Computed values

Compound, Space group, Case, Functional, Calculated Eg [eV]
N2 Zr3, "R3m, no. 160", "(11-20)-oriented surface, d_slab = 9.6 Å", MVS, 0.00
AgInHfS3, Cmcm, "(110) surface, 10.5 Å film", HSE06, 1.49